{"compound": "CaCo2BP", "space_group": "I4mm", "method": "GGA-PBEsol", "bulk elastic modulus [GPa]": 98}
{"compound": "intermetallic HfZrCo4", "space_group": "F-43m", "method": "TM", "E_form [eV atom⁻¹]": -0.3}
{"compound": "InAsS", "space_group": "P21/m", "system": "+2.4% [100] uniaxial strain", "method": "r²SCAN", "a-axis length [Å]": 4.122, "b [Å]": 3.889, "unit-cell parameter c [Å]": 8.479, "D_calc [g/cm^3]": 5.443, "mean NN distance [Å]": 2.534, "shortest S nearest-neighbour distance [Å]": 2.544}
{"compound": "intermetallic SrNiZnAl2", "space_group": "I4mm", "method": "optB88-vdW", "theoretical band gap Eg [eV]": 0.0}
{"compound": "K2MgTiTe4 (potassium magnesium titanium telluride)", "space_group": "I-42m", "method": "GGA-PBEsol", "effective mass of electrons [mₑ]": 1.11}
{"compound": "CaO2", "space_group": "C2/c", "system": "-4.5% biaxial strain in the (001) plane, other dimensions held", "method": "evGW@r²SCAN", "theoretical band gap Eg [eV]": 7.6}
{"compound": "PtSeTe", "space_group": "P-3m1", "system": "-0.75% uniaxial strain along [1-100]", "method": "BEEF-vdW", "theoretical band gap Eg [eV]": 0.0}
{"compound": "intermetallic MnNi7", "space_group": "Fm-3m", "system": "(001) plane strained biaxially by -0.75%", "method": "r²SCAN", "D_calc [g/cm^3]": 8.982, "mean NN distance [Å]": 2.465, "shortest Mn nearest-neighbour distance [Å]": 2.465, "distance from Mn to its farthest first-shell neighbor [Å]": 2.485, "out-of-plane strain ε⊥ for the (001) orientation [%]": 0.857}
{"compound": "Na2TlBiI3Br3", "space_group": "P1", "method": "DD-r²SCANH", "theoretical band gap Eg [eV]": 3.9}
{"compound": "intermetallic ZrAgZn", "space_group": "P-6m2", "method": "GGA-PBEsol", "basal-plane resistivity due to electron-phonon scattering at 300 K [μΩ-cm]": 87.81, "phonon-induced electrical resistivity in the c direction at 300 K [μΩ-cm]": 17.21, "EPC constant λ": 0.593, "conduction-electron mean free path at 300 K [nm]": 3.686}
{"compound": "intermetallic Au2Cd", "space_group": "Immm", "method": "r²SCAN", "remark": "doubtful: two programs disagree under PBEsol", "D_calc [g/cm^3]": 15.25, "mean NN distance [Å]": 2.931}
{"compound": "BaSrCdAs2", "space_group": "Cmc21", "system": "on the lattice of BaSrMgAs2", "method": "GGA-PBEsol", "remark": "doubtful", "εs": 18}
{"compound": "intermetallic Nb5In", "space_group": "P4/mmm", "method": "DFT-LDA", "DOS within ~0.2 eV of EF [states/eV per atom]": 0.734}
{"compound": "Ga2Si2O7", "space_group": "C2/m", "method": "TM", "harmonic average of the effective mass of holes over crystal directions [mₑ]": 1.514}
{"compound": "MgCdPb2P4 (magnesium cadmium lead phosphide)", "space_group": "I-4", "method": "TASK", "theoretical band gap Eg [eV]": 0.7}
{"compound": "Nb4ZrS9Te", "space_group": "P3m1", "method": "HSE06+D3(BJ)", "bulk elastic modulus [GPa]": 55}